Computed values

Calculations on selenium-site bismuth (BiSe) in TiSnS3Se (No. 156) (1 of 4 replaced) with r²SCAN+D3(BJ) yield a ΔE_sub of 1.97 eV. With GGA-PBEsol, we obtain for the (010) surface of IrSbTe (Pca21) (12.8 Å film) a calculated minimum direct band gap of 0.577 eV.